Calculated properties

formula & case & method & remark & result \\
\hline
a-SiO$_2$ (4.1 OH/nm²) & reaction O-H* + Ta(NMe2)5 → O-Ta(NMe2)4* + HNMe2 (first ligand exchange), 1.45 nm² cell & HSE06-D3(BJ)//r²SCAN+rVV10 with a ωB97M-V cluster correction & not checked against measurements; one patch of a glass that a learned potential made & initial-state adsorption energy ΔE$_{ads}$ (negative if energetically favourable) -1.24 eV; ΔE$_{rxn}$ (separated reactants → separated products) -1.65 eV; reaction energy from isolated reactants to adsorbed products (before desorption) -2.03 eV; E$_{des}$ of the gas-phase product 0.38 eV \\
H-terminated Si(100)-(2×1) with one H per dimer atom & reaction Si-H* + Ge2H6 → Si-GeH3* + GeH4 (ligand exchange on a hydrogen-ended surface; GeH3 = germyl), 1.18 nm² cell & r²SCAN+rVV10 & not checked against measurements & initial-state adsorption energy ΔE$_{ads}$ (negative if energetically favourable) -0.36 eV; ΔE$_{rxn}$ (separated reactants → separated products) 1.20 eV; reaction energy at the best site found, after byproduct desorption and relative to the separated reactants -0.15 eV; reaction energy from isolated reactants to adsorbed products (before desorption) 1.02 eV; E$_{des}$ of the gas-phase product 0.18 eV \\
β-Si$_3$N$_4$(0001), surface coverage 6.0 NH$_2$ nm⁻² and 6.0 NH nm⁻² & reaction N-H* + Sb(OEt)3 → N-Sb(OEt)2* + EtOH (first ligand exchange), 1.50 nm² cell & ωB97M-V//r²SCAN+rVV10 with a CCSD(T) cluster correction & not checked against measurements & binding energy before reaction (negative if bound) -1.05 eV; ΔE$_{rxn}$ from the separated reactants to the separated products -0.37 eV; reaction energy from separated reactants to adsorbed products, before desorption -0.96 eV; desorption energy of the gas-phase product 0.59 eV \\